DFT results

PBEsol+SOC gives NiCo (R3̄m) a density of states within about 0.2 eV of the Fermi level of 1.119 states/eV per atom, a largest spin moment on one atom of 1.625 μB and a largest orbital moment on one atom, in size of 0.068 μB. Experimentally, NiCo (Fm-3m) has an ordered moment of 1.8 μB (for Co, neutron diffraction).
PBEsol predicts that Al₄Ni₂PtCo (I4mm) has a volume of 12.3 Å³/atom.